First-principles data

rhombohedral AlLaO3, complex formed by a N-for-O substitution and a Si-for-Al substitution, C1 geometry, q = 0 / RPBE at r²SCAN's lattice / bond length N-Si (at the defect) 1.787 Å